Simulation summary

(11-20)-oriented Co3Zn surface (R-3m), 3.8 Å slab | r2SCAN | magnetic moment: 1.42 μB/atom
(11-20)-oriented Mn4ZnGaC2 surface (P-6m2), 7.1 Å slab | HSE06 | magnetic moment: 1.44 μB/atom
CoPtNi4 (Cmmm) | r2SCAN | magnetic moment: 0.91 μB/atom
RhPdAs, (100)-cut slab, thickness ≈ 8 Å, indices referred to the ordered cell, Co substituted for the outermost Rh | HSE06 | magnetic moment: 0.35 μB/atom
(110)-oriented GdAg2 surface (I4/mmm), 13.0 Å slab | r2SCAN | magnetic moment: 2.50 μB/atom
(001)-oriented Co2Cu2Al surface (I4/mmm), 14.2 Å slab | LDA | magnetic moment: 0.24 μB/atom
(11-20)-oriented RuNiCu2 surface (R3m), 3.9 Å slab | HSE03 (remark: doubtful: the cells may be in different spin or electronic states, so their differences needn't come from the stated change) | magnetic moment: 0.61 μB/atom
CoNiSi (Pnma), (110) surface, 8.8 Å film | r²SCAN+rVV10 | magnetic moment: 0.47 μB/atom
NaCrF6 (Fm-3m), (001) surface, 12.2 Å film | HSE06 | magnetic moment: 0.12 μB/atom
CoNiCu2 (P-6m2), (11-20) surface, 4.9 Å film | HISS (remark: doubtful: the cells may be in different spin or electronic states, so their differences needn't come from the stated change) | magnetic moment: 0.69 μB/atom
TiMn7In (Imm2) | r2SCAN (remark: doubtful) | magnetic moment: 0.46 μB/atom
Fe6Ga (R-3m), (10-11) surface, 10.2 Å film | PBEsol | magnetic moment: 1.98 μB/atom
BaOsF6 (R-3m), (11-20) surface, 11.3 Å film | r2SCAN | magnetic moment: 0.25 μB/atom
ordered CuSn0.5Si0.5F6 (P-1) | HSE06 (remark: doubtful: two programs disagree under PBEsol) | magnetic moment: 0.12 μB/atom
NpSeO5 (P21/m), sheet, 1 layer | r²SCAN+D3(BJ) | magnetic moment: 0.14 μB/atom
Tb2Fe2CSi2 (C2/m) | HISS | magnetic moment: 1.79 μB/atom